Simulation summary

Compound, Symmetry, Case, Functional, Remark, Result
Si(001)-2×1 surface without adsorbates, -, "gain peak (mostly the symmetric Si-H stretch of SiH2 bonded to C and Ge) in the infrared difference spectrum (after less before, reacting groups only, field normal to the surface, 20 cm-1 line width) of the step SiH3CH3(g) → SiH2CH3* + H* (at neighbouring atoms of two dimers in one row (bare Si and bare Ge)), 2.4 nm² cell", r2SCAN+rVV10, the product may have lower forms, harmonic vibrational wavenumber ν̃ 2201 cm^-1
α-cristobalite SiO₂(101) surface with 4.9 single silanol groups per nm², -, "gain peak (mostly the umbrella of CH3 bonded to C) in the infrared difference spectrum (after less before, reacting groups only, field normal to the surface, 20 cm-1 line width) of the step O-H* + Mo(NtBu)2(NMe2)2 → O-Mo(NtBu)2(NMe2)* + HNMe2, 1.6 nm² cell", r2SCAN+rVV10, such values missed their lab check in r2SCAN+rVV10; the product may have lower forms, harmonic vibrational wavenumber ν̃ 1370 cm^-1
"NH₂/NH-terminated β-Si₃N₄(0001) (6.0 NH₂ nm⁻², 6.0 NH nm⁻²)", -, "band of the scissor of NH2 bonded to Hf and Si (3 modes per cell) at the reacting site before the step N-HfCl3* + NH3 → N-HfCl2(NH2)* + HCl (earlier: HfCl4 binds at N-H and loses Cl as HCl), 1.5 nm² cell", GGA-PBEsol, such values missed their lab check in r2SCAN+rVV10, intensity-weighted ⟨ν̃_harm⟩ 1494 cm^-1
monoclinic hafnium oxide, "P2₁/c, monoclinic", "Hᵢ–S(O) pair, charge +3, at a 3-fold site of O, C1 symmetry, local vibrational mode: the 2nd highest of 2, a bend or wag of H across its bond to O", r2SCAN meta-GGA, -, ω_harm 928 cm^-1; harmonic wavenumber after ¹⁶O → ¹⁸O isotopic substitution of one oxygen atom 0.98 Å from the defect's hydrogen 926 cm^-1